TiAgCu4 (space group F-43m), +3% shear strain between [001] and [110] / DFT-r2SCAN (remark: without LO-TO splitting) / top optical phonon: 359 cm-1
RhPd₃ (space group I4/mmm, no. 139), lattice parameters set to RhCu₃ values / DFT-PBEsol (remark: doubtful) / Drude plasma energy (mean over directions): 7.172 eV / Drude plasma energy (in the basal plane): 7.567 eV / Drude plasma energy (along c): 6.308 eV
TiPd₇ (space group I4/mmm, no. 139), under biaxial strain of -1.2% in the (100) plane / DFT-r2SCAN / lattice constant c: 15.42 Å / density: 11.15 g/cm³ / mean distance to the nearest neighbour: 2.700 Å / shortest distance from Ti to its first shell of neighbours: 2.675 Å / longest distance from Ti to its first shell of neighbours: 2.767 Å / strain normal to the (100) plane: 1.733 %
Zr₂S (space group P3̄m1, no. 164) / optB88-vdW / density of states within about 0.4 eV of the Fermi level: 0.540 states/eV per atom
In2BNP2 (space group Cm), -2.25% uniaxial strain along [001], other dimensions held / DFT-r2SCAN / mean distance to the nearest neighbour: 1.923 Å / shortest distance from In to its first shell of neighbours: 2.188 Å / longest distance from In to its first shell of neighbours: 2.199 Å
Pt2Mo-type VNi₂ (space group Immm, no. 71), +1.6% biaxial strain parallel to (010), zero out-of-plane strain / MACE-MPA-0 (machine-learned potential) / lowest optical phonon at the zone centre (negative if imaginary): 140.5 cm⁻¹
ordered TiMoSe₂.₅Te₁.₅ (space group P3m1, no. 156) / DFT (LDA) / density of states within about 0.4 eV of the Fermi level: 0.416 states/eV per atom
thallium hexafluoroantimonate (space group R3̄, no. 148) / DFT-PBEsol (remark: doubtful: two programs disagree under PBEsol) / volume: 16.6 Å³/atom
AuAlSeS (space group P1̄, no. 2) / DFT-PBEsol / computed band gap: 0.45 eV
CaAgI₂Br (space group C2, no. 5) / DD-RSH-CAM / computed smallest direct gap: 4.770 eV
V₈Ir (space group I4/mmm, no. 139) / DFT-r2SCAN / energy of formation: -0.26 eV/atom
ordered PtSe₁.₅Te₀.₅ (space group P3m1, no. 156), uniaxial strain ε = -2% along [11̄00] / r²SCAN+D3(BJ) / lowest optical phonon at the zone centre (negative if imaginary): 32.36 cm⁻¹
Sr₄Sb₂O (space group I4mm, no. 107) / DFT-r2SCAN / energy of formation: -1.82 eV/atom
ordered Mg₀.₂₅Cd₀.₅Zn₀.₂₅Te (space group R3m, no. 160) / DFT-PBEsol (remark: without LO-TO splitting) / top optical phonon: 266 cm-1
CoCuIn₃ (space group P3m1, no. 156), under biaxial strain of +1% in the (112̄0) plane / PBEsol+DMFT / largest lasting moment of a d shell in the paramagnet: 0.217 μB / largest instantaneous moment of a d shell: 1.400 μB / mass enhancement of the quasiparticles: 1.367
Mg2SSe (space group I-42d) / DFT-PBEsol / volume: 24.3 Å³/atom